Simulation summary

1. silver(II) sulphate (AgSO4) (P-1), +3% equibiaxial strain in (010): r2SCAN meta-GGA d_max from S to its first coordination shell 1.497 Å, strain component in the direction normal to (010) -3.046 %
2. stannous sulfide (SnS) (Pnma): DFT (PBEsol) d_max from S to its first coordination shell 2.674 Å
3. InPS3Se (P1): r2SCAN meta-GGA d_max from S to its first coordination shell 2.052 Å